{"compound": "thallium indium oxide (TlInO2)", "space_group": "R-3m", "method": "HSE06 hybrid DFT", "calculated least direct gap [eV]": 2.04, "calculated band gap with spin-orbit coupling [eV]": 1.22, "calculated least direct gap with spin-orbit coupling [eV]": 1.99}